Simulation summary

PET-OMat-S (machine-learned potential) predicts that rhombohedral Re3FeSi4 (R3, #146) has a lowest zone-center optical phonon frequency (negative if imaginary) of 108.5 cm⁻¹.
PBE gives tetragonal SrPbSn2O6 (P4/mmm, #123) a conduction-band effective mass of 0.21 m_e.
PBEsol predicts that orthorhombic PbCoOSe (Cmcm, #63) has a density of 8.229 g/cm3, an average nearest-neighbor distance of 2.232 angstrom, a cell parameter a of 3.956 angstrom, a b lattice parameter of 12.22 angstrom, a c of 6.027 angstrom and an average distance from the Pb site to its 10 nearest neighbors of 3.016 angstrom.
LAK gives tetragonal Sr2TiHfO6 (I4/m, #87) (remark: doubtful) a conduction-band effective mass of 0.88 m_e.
PBE gives an ultrathin sheet of InSe (+3% biaxial strain in its plane) a calculated energy gap of 0.91 eV.
PBEsol gives a sheet of VOBr (+4% uniaxial strain along a shortest lattice vector, other dimensions held) a DOS near EF (about ±0.2 eV) of 0.769 states/eV per atom, a DOS spin polarization near EF of 100 % and a maximum site-projected spin moment of 1.845 μ_B.
MACE-MPA-0 (machine-learned potential) gives CsCl-type HfPt a bulk elastic modulus of 171 GPa.
PBE+D3(BJ) predicts that trigonal ZrTiS4 (P-3m1, #164) (+3.6% shear strain between [0001] and [1-100]) has an average nearest-neighbor distance of 2.486 angstrom, a minimum distance from Ti to its nearest neighbors of 2.442 angstrom and a d_max from Ti to its first coordination shell of 2.446 angstrom.
MACE-MPA-0 (machine-learned potential) gives tetragonal Ba3RhNbO7 (I4mm, #107) an atomic volume of 15.6 A^3/atom.
GLLB-SC predicts that InAlSb2 (I-42d) (+2% biaxial strain in the (001) plane) has a calculated minimum direct energy gap of 0.948 eV.
PBEsol gives perovskite KZnF3 (-2% uniaxial strain along [001]) (remark: doubtful) a reciprocal of the direction-averaged inverse hole effective mass of 1.079 m_e.
LDA gives monoclinic MoTe2 (P21/m, #11) (-2.4% biaxial strain in the (001) plane) a DOS near EF (about ±0.4 eV) of 0.359 states/eV per atom, an E(ε) − E(0) of 10.74 meV atom⁻¹ and a half-trace of the in-plane stress tensor (compression negative) of -3.195 GPa.
LDA+U gives tetragonal AuInHf2O6 (P4/mmm, #123) (remark: doubtful) a DOS near EF (about ±0.2 eV) of 0.264 states/eV per atom.
PBEsol predicts that Mn3Fe3Sn2 (P-6m2) has an atomic volume of 13.2 A^3/atom.
PBE predicts that 4H-Ag (+4.5% shear strain between [1-100] and [0001]) (remark: doubtful) has an E(ε) − E(0) of 2.533 meV atom⁻¹.
rVV10 gives monoclinic Mo4SSe7 (Pm, #6) (+2.4% uniaxial strain along [100]) (remark: doubtful) a conduction-band effective mass of 0.58 m_e.